First-principles data

tetragonal InRh$_{3}$ (space group I4/mmm), in the Pd$_{3}$In lattice
functional: vdW-DF3-opt2
electronic DOS in a window of about ±0.2 eV centered on the Fermi energy: 1.177 states/eV per atom
Fermi velocity averaged over the Fermi surface: 1.688 10⁵ m/s